Simulation summary

Within DFT (r2SCAN), the jump of one solute Ga atom into a neighboring Al vacancy in Al in Fm-3m (2.83 Å jump with fractional vector 0, 0.5, 0.5) (remark: not checked against measurements) is found to have an energy barrier of 0.43 eV.
Within DFT (r2SCAN), the migration of a lattice Pt atom into a neighboring V_Pt site in tetragonal diplatinum silicide in I4/mmm (2.79 Å jump with fractional vector -0.5, 0.5, 0) (remark: not checked against measurements; the jump passes through an intermediate minimum) is found to have an energy barrier of 1.26 eV.
Within DFT-PBEsol, the migration of a lattice Al atom into a neighboring V_Al site in orthorhombic ZrAl in Cmcm (4.28 Å jump with fractional vector 1, -0.14, 0.5) (remark: not checked against measurements; not relaxed in its magnetic state; may depend on the cell's size; another atom leaves its site on the way) is found to have an energy barrier of 4.57 eV.
The migration of a lattice Ag atom into a neighboring V_Ag site in cubic silver in Fm-3m (2.9 Å jump with fractional vector 0, 0.5, 0.5) was studied in DFT-PBEsol (remark: not checked against measurements), where its energy barrier equals 0.70 eV.
Within RPBE, the migration of a lattice Ru atom into a neighboring V_Ru site in orthorhombic Ru2Si in Pnma (2.75 Å jump with fractional vector -0.35, 0, 0.28, from the 4c Ru site whose nearest neighbor is Si at 2.45 Å to the 4c Ru site whose nearest neighbor is Si at 2.44 Å) (remark: not checked against measurements; may depend on the cell's size) is found to have an energy barrier of 1.58 eV and an energy barrier of the reverse jump of 1.40 eV.
The migration of a lattice Ta atom into a neighboring V_Ta site in cubic tantalum in Im-3m (2.86 Å jump with fractional vector 0.5, 0.5, 0.5) was studied in DFT-PBEsol (remark: not checked against measurements), where its energy barrier equals 0.76 eV.
The jump of one host Al atom into a neighboring Al vacancy in AuAl in P21/m (3.43 Å jump with fractional vector 0, -1, 0, from the 2e Al site whose nearest neighbor is Au at 2.61 Å to an equivalent one, cell with β = 92°) was studied in DFT (r2SCAN) (remark: not checked against measurements; the jump passes through an intermediate minimum), where its energy barrier equals 0.51 eV.
The migration of a lattice Al atom into a neighboring V_Al site in tetragonal copper dialuminide in I4/mcm (3.19 Å jump with fractional vector 0.18, -0.5, 0) was studied in DFT-PBEsol (remark: not checked against measurements), where its energy barrier equals 1.07 eV.
Within RPBE, the migration of a lattice Al atom into a neighboring V_Al site in cubic ruthenium aluminide in Pm-3m (2.98 Å jump with fractional vector 1, 0, 0) (remark: not checked against measurements; not relaxed in its magnetic state) is found to have an energy barrier of 2.13 eV.
The migration of a lattice Si atom into a neighboring V_Si site in orthorhombic hafnium monosilicide in Pnma (3.63 Å jump with fractional vector 0.5, 0, -0.22) was studied in DFT (r2SCAN) (remark: not checked against measurements), where its energy barrier equals 3.53 eV.
Within DFT (r2SCAN), the migration of a lattice Al atom into a neighboring V_Al site in monoclinic Al8Mo3 in C2/m (2.68 Å jump with fractional vector -0.05, -0.5, 0.18, from the 4i Al site whose nearest neighbor is Al at 2.68 Å to the 4i Al site whose nearest neighbor is Al at 2.68 Å, cell with β = 101°) (remark: not checked against measurements) is found to have an energy barrier of 0.37 eV and an energy barrier of the reverse jump of 0.89 eV.
The exchange of a solute Sb atom with a neighboring Ir vacancy in cubic iridium in Fm-3m (2.72 Å jump with fractional vector 0, 0.5, 0.5) was studied in DFT (r2SCAN) (remark: not checked against measurements), where its energy barrier equals 0.78 eV.
Within RPBE, the migration of a lattice Cu atom into a neighboring V_Cu site in monoclinic CuAl in C2/m (2.62 Å jump with fractional vector 0.13, -0.5, -0.01, from the 4i Cu site whose nearest neighbor is Al at 2.38 Å to the 4i Cu site whose nearest neighbor is Al at 2.49 Å, cell with β = 125°) (remark: not checked against measurements) is found to have an energy barrier of 1.14 eV and an energy barrier of the reverse jump of 1.00 eV.
Within DFT (r2SCAN), the exchange of a solute Ni atom with a neighboring Au vacancy in cubic gold in Fm-3m (2.92 Å jump with fractional vector 0, 0.5, 0.5) (remark: not checked against measurements; sensitive to the k-points; not relaxed in its magnetic state) is found to have an energy barrier of 0.50 eV.
The exchange of a solute Ge atom with a neighboring Mo vacancy in cubic molybdenum in Im-3m (2.73 Å jump with fractional vector 0.5, 0.5, 0.5) was studied in DFT (r2SCAN) (remark: not checked against measurements), where its energy barrier equals 0.36 eV.
The exchange of a solute Ti atom with a neighboring W vacancy in cubic tungsten in Im-3m (2.74 Å jump with fractional vector 0.5, 0.5, 0.5) was studied in DFT-PBEsol (remark: not checked against measurements), where its energy barrier equals 1.32 eV.
Within RPBE, the migration of a lattice Si atom into a neighboring V_Si site in hexagonal niobium disilicide in P6_222 (2.56 Å jump with fractional vector 0.32, 0.16, 0.33) (remark: not checked against measurements) is found to have an energy barrier of 0.77 eV.
The jump of one host Si atom into a neighboring Si vacancy in YSi in Cmcm (4.28 Å jump with fractional vector -1, 0, 0) was studied in RPBE (remark: not checked against measurements; not relaxed in its magnetic state), where its energy barrier equals 3.92 eV.
Within RPBE, the migration of a lattice Al atom into a neighboring V_Al site in trigonal Cu2Al3 in P-3m1 (2.94 Å jump with fractional vector 0.33, 0.67, 0.35, from the 1a Al site to the 2d Al site) (remark: not checked against measurements) is found to have an energy barrier of 0.34 eV and an energy barrier of the reverse jump of 0.60 eV.
Within RPBE, the migration of a lattice Pd atom into a neighboring V_Pd site in trigonal Pd2Al3 in P-3m1 (4.3 Å jump with fractional vector 0.33, 0.67, 0.69) (remark: not checked against measurements; the jump passes through an intermediate minimum) is found to have an energy barrier of 1.82 eV.
Within RPBE, the exchange of a solute Mg atom with a neighboring Ru vacancy in hexagonal ruthenium in P6_3/mmc (2.64 Å jump with fractional vector 0.33, 0.67, 0.5) (remark: not checked against measurements) is found to have an energy barrier of 0.66 eV.
The exchange of a solute Pt atom with a neighboring Nb vacancy in cubic niobium in Im-3m (2.86 Å jump with fractional vector 0.5, 0.5, 0.5) was studied in RPBE (remark: not checked against measurements), where its energy barrier equals 1.24 eV.
Within DFT (r2SCAN), the exchange of a solute Mn atom with a neighboring Cu vacancy in cubic copper in Fm-3m (2.53 Å jump with fractional vector 0, 0.5, 0.5) (remark: not checked against measurements) is found to have an energy barrier of 0.55 eV.
The jump of one host Nb atom into a neighboring Nb vacancy in Al3Nb in I4/mmm (3.83 Å jump with fractional vector -1, 0, 0, D022 structure) was studied in DFT-PBEsol (remark: not checked against measurements; another atom leaves its site on the way), where its energy barrier equals 7.35 eV.